Computed values

- reaction Ru(EtCp)2* + O* → Ru(cyclo[C(CH2CH3)CCHCHCH])(EtCp)* + OH* on Ru(10-15) precovered with 5.9 O per nm², 1.69 nm² of surface per periodic cell: harmonic transition-state theory on optB88-vdW//rev-vdW-DF2 (remark: the same calculation in rev-vdW-DF2 missed its lab check on clean surfaces' barriers; the layer rearranges into a higher form than its reference, and a lower one may exist; an adsorbate's ring lies on the surface, and has nearly left its metal; an adsorbed state may be short-lived; the search may have missed a lower arrangement of the layer; may be too fast, as any rise to the separated fragments isn't counted) log10 k_fwd (s⁻¹ per site, unit coverages) at 200 °C -4.2, log10 k_fwd (s⁻¹ per site, unit coverages) at 300 °C -1.3, log10 k_fwd (s⁻¹ per site, unit coverages) at 400 °C 0.8
- splitting of CH3C* into CH3* + C* on Mo/Si mixed-terminated MoSi2(110) (tetragonal phase): harmonic transition-state theory on RPBE//rev-vdW-DF2 log10 k_fwd (s⁻¹) at 200 °C -8.2, log10 k_fwd (s⁻¹) at 300 °C -4.5, log10 k_fwd (s⁻¹) at 400 °C -2.0, log10 k_b (s⁻¹ per site, unit coverages) at 300 °C 5.1
- CCCHCHCC(a) → CCHCHCC(a) + C(a) on the iridium (100) surface: harmonic transition-state theory on optB88-vdW//rev-vdW-DF2 (remark: the same calculation in rev-vdW-DF2 missed its lab check on barriers) log10 k_fwd (s⁻¹) at 200 °C -0.7, log10 k_fwd (s⁻¹) at 300 °C 1.7, log10 k_fwd (s⁻¹) at 400 °C 3.4, log10 k_b (s⁻¹ per site, unit coverages) at 300 °C 1.2
- CHCHCHCHC(a) → CHCHCH(a) + CHC(a) at the Si-terminated Mo5Si3(110) surface: harmonic transition-state theory on optB88-vdW//rev-vdW-DF2 (remark: the same calculation in rev-vdW-DF2 missed its lab check on barriers) log10 k_fwd (s⁻¹) at 200 °C 1.1, log10 k_fwd (s⁻¹) at 300 °C 3.3, log10 k_fwd (s⁻¹) at 400 °C 4.9, log10 k_b (s⁻¹ per site, unit coverages) at 300 °C 4.6